First-principles data

reaction H2O* + O* → 2 OH* on Al/Cu-terminated θ-CuAl2(101) | rev-vdW-DF2 (remark: this method missed its lab check) | activation barrier from the separately adsorbed reactants 0.13 eV
*RhCl(PF₃)₂ + *Al → *Rh(PF₃)₂ + *AlCl on Rh(211) | RPBE//rev-vdW-DF2 (remark: a bond is so stretched that an adsorbate may be little more than its pieces; the barrier may be far too high, as the path may not begin at the reactant's lowest pose; the path may not begin at the reactant's pose; further bonds break past the saddle) | activation barrier from the separately adsorbed reactants 0.73 eV
surface step Al(C₂H₅)₃I* + Cu* → Al(C₂H₅)₂I* + Cu(C₂H₅)* on the Al/Cu-terminated (001) surface of η2-CuAl, indexed with axes b < c < a | optB88-vdW//rev-vdW-DF2 (remark: the same calculation in rev-vdW-DF2 missed its lab check; the path's real top is probably higher; only an estimate, as no saddle converged) | activation barrier from the separately adsorbed reactants 0.77 eV
Ru(CO)₄* + O* → Ru(CO)₃* + CO₂* on Ru(0001) (5.0 O/nm² precoverage), slab cell with a surface area of 1.59 nm² | optB88-vdW//rev-vdW-DF2 (remark: the same calculation in rev-vdW-DF2 missed its lab check on clean surfaces' barriers; a ligand is bound by another atom than usual; the barrier may be too low, as DFT didn't follow the whole path; DFT didn't follow the whole path) | activation barrier from the separately adsorbed reactants 1.66 eV
Si₃H₈* + F* → SiH₃SiH₂SiH₂* + HF* step on the (110) facet of tetragonal-phase MoSi₂ with Mo/Si termination | r2SCAN+rVV10//rev-vdW-DF2 (remark: the same calculation in rev-vdW-DF2 missed its lab check; an adsorbate has partly split) | activation barrier from the separately adsorbed reactants 1.36 eV
NiCl₂(ad) + Al(N(CH₃)₂)2(ad) → NiCl(ad) + Al(N(CH₃)₂)2Cl(ad) on Ni₂Al₃(101̄1) (Al-terminated) | rev-vdW-DF2 (remark: this method missed its lab check) | activation barrier from the separately adsorbed reactants 0.57 eV
surface reaction Al(CH₃)(ads) + H(ads) → Al(ads) + CH₄(ads) on Pt(111) | r2SCAN+rVV10//rev-vdW-DF2 (remark: the same calculation in rev-vdW-DF2 missed its lab check) | activation barrier from the separately adsorbed reactants 1.55 eV
reaction Ni(CH3CH(CH2)CH3)Cl* + H* → NiCl* + CH3CH(CH3)CH3* on Al-terminated NiAl(100) | r2SCAN+rVV10//rev-vdW-DF2 (remark: the same calculation in rev-vdW-DF2 missed its lab check) | activation barrier from the separately adsorbed reactants 1.02 eV
the reaction MoCp2Cl2* + O* → Mo(cyclo[CCHCHCHCH])CpCl2* + OH* on Mo(110) precovered with 9.1 O per nm², 1.75 nm² cell | RPBE//rev-vdW-DF2 (remark: the barrier may be far too high, as the path may not begin at the reactant's lowest pose) | activation barrier from the separately adsorbed reactants 1.91 eV
step in which surface-bound Al(N(CH₃)₂)2 and RuCl₄ react to leave Al(N(CH₃)₂)2Cl and RuCl₃ bound to the (110) face of RuAl terminated by aluminum and ruthenium | r2SCAN+rVV10//rev-vdW-DF2 (remark: the same calculation in rev-vdW-DF2 missed its lab check; the slab's lower magnetic state isn't used) | activation barrier from the separately adsorbed reactants 0.36 eV
reaction Zr(N(CH3)2)3(Cp)* + H* → Zr(N(CH3)2)2(Cp)* + HN(CH3)2* on Si-terminated ZrSi2(021) (axes c < a < b) | optB88-vdW//rev-vdW-DF2 (remark: the same calculation in rev-vdW-DF2 missed its lab check; the saddle is only one stage's, and another may be higher; DFT didn't follow the whole path) | activation barrier from the separately adsorbed reactants 1.28 eV
*Ir(CH₂CHCHCH₂) + *O → *Ir(CH₂CHCHCH) + *OH on Ir(100) | r2SCAN+rVV10//rev-vdW-DF2 (remark: the same calculation in rev-vdW-DF2 missed its lab check) | activation barrier from the separately adsorbed reactants 1.05 eV